Calculated properties

Formula  Symmetry  Theory  Remark  Result
Mg3Hg3Se2S4  Cm, #8  DFT-r2SCAN  -  orientationally averaged effective hole mass (harmonic average) 0.440 m₀
Ba3Zn3AsP2H3  R3  r²SCAN+D3(BJ)  -  orientationally averaged effective hole mass (harmonic average) 1.112 m₀
ZnTlAlSe3Te  P1, #1  WC  -  orientationally averaged effective hole mass (harmonic average) 0.172 m₀
HgMg3TeSe3  R3m, #160  MS0  doubtful  orientationally averaged effective hole mass (harmonic average) 0.379 m₀
GeIBr2  C2/m  rVV10  -  orientationally averaged effective hole mass (harmonic average) 2.127 m₀; G_H 3.72 GPa; Young's modulus E in the Hill approximation 9.99 GPa; VRH Poisson's ratio 0.342
BeZnTe2  Pmn2_1, #31  DFT-r2SCAN  -  orientationally averaged effective hole mass (harmonic average) 0.315 m₀; E − E(P-4m2) -4.78 meV/atom
Cs2TiBr4Cl2  I4/mmm  DFT-PBEsol  doubtful  orientationally averaged effective hole mass (harmonic average) 1.091 m₀
Ag2ZnSiSe2S2  C2, #5  DFT-r2SCAN  -  orientationally averaged effective hole mass (harmonic average) 0.848 m₀; highest Gamma-point phonon wavenumber of the calculated cell 485.6 cm^-1; mixing energy relative to Ag2ZnSiSe4 and Ag2ZnSiS4 in the I-4 structure 4.515 meV/atom